Simulation summary

r2SCAN+rVV10 predicts that hydroxylated bixbyite Y2O3(111) [3.1 bridging OH nm⁻², 2.1 OH nm⁻² → Cl] (surface unit cell of 1.94 nm²) (remark: from a provisional projection) has a mean ICOHP for Cl-Y pairs where the added Cl binds to 3 Y of -2.11 eV and a mean BO(Cl–Y) by ICOBI, added Cl bonded to 3 Y of 0.31.